orthorhombic MgAl3B8 in Pmmm, No. 47 by PET-OMat-S (machine-learned potential) => cell volume per atom 9 A^3/atom
tetragonal AuBr (aurous bromide) in P4_2/ncm, No. 138, -1.2% isotropic strain within the (001) plane by LDA (remark: doubtful) => directionally averaged hole effective mass (harmonic mean) 0.671 mₑ
monoclinic Ge2Sb2Te5 (GST225) in Cm, No. 8, -3% isotropic strain within the (001) plane by PBEsol => lattice parameter a 12.95 angstrom, b lattice parameter 5.830 angstrom, unit cell dimension c 9.274 angstrom, density 6.637 g/cm3, mean nearest-neighbour distance 2.835 angstrom, shortest center-to-vertex distance in the Ge coordination polyhedron 2.742 angstrom [experiment: unstrained Ge2Sb2Te5 (trigonal, P-3m1): density 6.441 g/cm³ (X-ray density)]
orthorhombic V3GeN in Cmcm, No. 63, at a pressure of 10 GPa by PET-MAD-S 1.6 (machine-learned potential) => cell volume per atom 11 A^3/atom
orthorhombic La2Ru6InSi3 in Pmm2, No. 25 by PBEsol => mean density of states in a window of roughly ±0.4 eV centred on EF 0.819 states/eV per atom
InAl3AsBi3 in Cm, +2.4% biaxial strain in the (001) plane, other dimensions held by PBEsol => strain energy Es 10.95 meV/atom, half-trace of the in-plane stress tensor (compression negative) 2.257 GPa
monoclinic W3Mo5N8 in C2/m, No. 12 by PBEsol => wavenumber of the lowest-lying optical phonon at the Brillouin zone centre (negative if imaginary) 82.64 cm⁻¹
InGaAlN3 in P3m1, -1.5% biaxial strain in the (0001) plane by PBEsol => lattice parameter a 3.217 angstrom, unit cell dimension c 16.22 angstrom, density 5.793 g/cm3, mean nearest-neighbour distance 1.939 angstrom, shortest center-to-vertex distance in the Ga coordination polyhedron 1.916 angstrom, longest Ga–X distance (X = first-shell neighbor) 1.969 angstrom
trigonal Ti2Si3C5 in P3m1, No. 156, +2.4% uniaxial strain parallel to [1-100] by PBE (remark: doubtful) => electron band mass 0.81 mₑ
hexagonal Na3Sb in P63/mmc, -0.75% biaxial strain in the (0001) plane by PET-OMAD-S (machine-learned potential) => strain energy Es 0.570 meV/atom, half-trace of the in-plane stress tensor (compression negative) -0.430 GPa
Ti3Ta3Al2C4 in P-3m1, +4.5% shear strain between [1-100] and [0001] by LDA => mean density of states in a window of roughly ±0.4 eV centred on EF 0.315 states/eV per atom
SnGe in R-3m, -4.5% biaxial strain in the (11-20) plane by MS2 => mean density of states in a window of roughly ±0.2 eV centred on EF 0.181 states/eV per atom, mean Fermi speed 4.794 10⁵ m/s
rhombohedral Mg2CdZn2O5 in R3m, No. 160 by SevenNet-0+D3(BJ) (machine-learned potential) => elastic stiffness constant C44 23.93 GPa, Hill-averaged Poisson ratio 0.379, longitudinal wave velocity of the polycrystalline aggregate 5.808 km s⁻¹, polycrystalline transverse sound velocity 2.567 km s⁻¹, θD from elastic constants 367.8 K
Ca2Ir2O5 in Pbam, on the lattice of Ca2Co2O5 by r2SCAN => mean density of states in a window of roughly ±0.4 eV centred on EF 0.416 states/eV per atom
orthorhombic Fe2OF3 in Pmn2_1, No. 31 by PBE (remark: not the ground state; doubtful) => net spin moment 1.5 Bohr magnetons per atom
rhombohedral MgRuAs2 in R3m, No. 160 by PW91 => calculated bandgap 0.0 eV
tetragonal Sr2MgGe2O7 in P-42_1m, No. 113 by rSCAN => calculated minimum vertical band gap 4.422 eV
orthorhombic BaSrZrHfO6 in Pmmm, No. 47 by MACE-MPA-0 (machine-learned potential) => cell volume per atom 15 A^3/atom
GeSiO4 in I-4, -1.2% biaxial strain in the (110) plane by r2SCAN => strain energy Es 1.323 meV/atom, half-trace of the in-plane stress tensor (compression negative) -0.949 GPa
monoclinic MgCu2CoO4 in Pm, No. 6 by SevenNet-l3i5 (machine-learned potential) => Voigt–Reuss–Hill shear modulus 18.34 GPa, Young's modulus (Voigt–Reuss–Hill average) 51.46 GPa, highest Gamma-point phonon wavenumber of the calculated cell 504.9 cm⁻¹, Hill-averaged Poisson ratio 0.403, longitudinal wave velocity of the polycrystalline aggregate 4.865 km s⁻¹, polycrystalline transverse sound velocity 1.963 km s⁻¹
orthorhombic Cd3SSe2 in Immm, No. 71 by PET-OMAD-S (machine-learned potential) => cell volume per atom 21 A^3/atom
Ruddlesden-Popper Sr2ZrO4 in I4/mmm by PBEsol => lattice parameter a 4.108 angstrom, unit cell dimension c 12.68 angstrom, density 5.130 g/cm3, mean nearest-neighbour distance 2.160 angstrom
Mg2CdBeS4 in Cm by PBEsol => directionally averaged hole effective mass (harmonic mean) 0.624 mₑ, Voigt–Reuss–Hill shear modulus 21.86 GPa, Young's modulus (Voigt–Reuss–Hill average) 58.92 GPa, Hill-averaged Poisson ratio 0.347, longitudinal wave velocity of the polycrystalline aggregate 5.597 km s⁻¹
orthorhombic MnFePtNi9 in Amm2, No. 38 by WC => mean density of states in a window of roughly ±0.4 eV centred on EF 1.125 states/eV per atom, spin polarization near the Fermi level -37.68 %, highest spin moment of any atom 3.130 μ_B